At the r²SCAN+rVV10 level, ordered CdTe₀.₂₅S₀.₇₅ (R3m) shows a gap slope with pressure of 13.3 meV/GPa, a calculated gap slope with log volume of -0.74 eV, a calculated least direct gap slope with log volume of -0.74 eV and a hydrostatic bulk modulus of 55.9 GPa.
At the DFT (r2SCAN) level, Ba₃Fe₂TiO₉ (P3̄m1) shows a mean spins with what they induce (Fe) of 3.99 μB.
According to hybrid DFT (HSE06), BiAlS (C2/m) has a calculated band gap with spin-orbit coupling of 0.00 eV.
At the hybrid DFT (HSE06) level, Ce₃MgAlS₇ (P6₃) shows a calculated band gap of 3.18 eV.